DFT results

According to PBEsol, the neutral C interstitial (C$_{\mathrm{i}}$) in Au$_6$Cu in P4/mmm, No. 123 (28-atom cell) has a density of states within about 0.4 eV of the Fermi level of 0.291 states/eV per atom.